| Formula | Space group | System | Theory | Remark | Result |
|---|---|---|---|---|---|
| H-terminated Si(110) | - | reaction GaCl3(g) + H* → GaCl2* + HCl(g) (exchange with a surface group; the two bonds swap partners) at a surface Si atom, 1.25 nm² simulation cell | r²SCAN+rVV10 | not checked against measurements | precursor-state adsorption energy before reaction (negative = bound) -0.59 eV |
| alpha-gallium nitride | - | Sn-vacancy pair (Sn_Ga–V_N), charge 0, atom: N with 3 Ga at 1.96 to 1.98 Å and 1 Sn at 2.17 Å, 2.2 Å from the defect | PBEsol ΔSCF on r²SCAN geometries | such values missed their lab check | N 1s core-level shift (CLS) referenced to the ideal bulk crystal 0.10 eV |
| WC-type tantalum nitride | - | - | r2SCAN | not checked against measurements | Ta d contribution to the projected density of states at the Fermi level 96 %; N p-state weight in the summed PDOS at E_F 4 % |
| reaction SiHBr2* → SiHBr* + Br* on Si-terminated ZrSi2(021) (axes c < a < b) | - | - | harmonic transition-state theory on r²SCAN+rVV10//rev-vdW-DF2 | the same calculation in rev-vdW-DF2 missed its lab check on barriers | log10 of the rate constant of the forward reaction in s⁻¹ at 200 °C 7.6; log10 of the rate constant of the forward reaction in s⁻¹ at 300 °C 8.5; log10 of the rate constant of the forward reaction in s⁻¹ at 400 °C 9.1; log₁₀(k_−1/s⁻¹), reverse step, per site with θ = 1 for each reacting adsorbate, T = 300 °C 0.8 |
| protolytic equilibrium [MoCl(OH)3(H2O)2] ⇌ [MoCl(OH)4(H2O)]⁻ + H⁺ in aqueous medium | - | - | ωB97M-V/SMD//B3LYP-D4 with 12 explicit outer waters | this method missed its lab check; the method's mean absolute error on like measurements is 1.6 log units | −log₁₀ K_a (T = 25 °C) 5.3; standard Gibbs energy of reaction (Δ_rG°) at 25 °C 30.4 kJ/mol |
| an isolated pair of neutral Ca and Ru atoms | - | lowest electronic state found, relative to the separate atoms | scalar-relativistic LDA | not checked against measurements | interatomic potential energy U(r) at r = 0.25 Å 9203.5 eV; interatomic potential energy U(r) at r = 0.3 Å 6123.4 eV; interatomic potential energy U(r) at r = 0.35 Å 4165.9 eV; interatomic potential energy U(r) at r = 0.4 Å 2890.8 eV; interatomic potential energy U(r) at r = 0.45 Å 2075.4 eV; interatomic potential energy U(r) at r = 0.5 Å 1527.8 eV |
| titanium (Ti) | No. 194 | vacancy-mediated Ag diffusion, on the Ti sublattice, in a pair with one Ti vacancy | r2SCAN | - | magnetic moment of Ag in the lowest-energy state 0.0 μB; defect relaxation volume in the ground state -6.2 Å³; nearest silver-titanium separation in the lowest-energy state 2.84 Å |
| Ru at the Mo/β-Si3N4 coincidence phase boundary, (110) plane of Mo against (0001) plane of β-Si3N4 | - | substituting on the most open Mo site, one solute atom per 1.05 nm², matched at 15:2 surface cells, rotated by 19.5°, Si3N4 strained by 3.6% and 1.5% | r2SCAN | not checked against measurements; an idealized interface, with no sites tried inside the Si3N4 | energy of the segregated solute minus that of the solute on a substitutional site in bulk Mo -0.35 eV |